* Al3GaN2P2 (space group P3m1, #156), +4.5% biaxial strain in the (0001) plane, other dimensions held: vdW-DF2 (remark: without LO-TO splitting) maximum zone-center phonon frequency (no LO-TO splitting) 625 cm^-1
* SiSnTe3 (space group P-31m, #162): HSE06 computed bandgap 0.00 eV
* Sc3CuO6 (space group P-1), +3% biaxial strain in the (010) plane, other dimensions held: r²SCAN (remark: doubtful) mean clamped-ion dielectric constant 6.109, long-wavelength index of refraction (isotropic average) 2.472
* CaGeO5Si (space group C2/c, #15): MACE-MPA-0+D3(BJ) (machine-learned potential) mean atomic volume 11.0 Å³/atom
* BaPdGe3 (space group I4mm): optB88-vdW DOS within ~0.2 eV of EF 0.414 states/eV per atom
* MoNbTaW (space group F-43m, #216): HISS DOS within ~0.2 eV of EF 0.662 states/eV per atom, average electron speed at the Fermi level 7.262 10⁵ m/s
* W3Rh2Pt (space group P4/mmm): r²SCAN+SOC E_form -0.16 eV atom⁻¹
* TiNiGe (space group Pnma), -1% uniaxial strain along [010]: PBEsol (remark: without LO-TO splitting) maximum zone-center phonon frequency (no LO-TO splitting) 321 cm^-1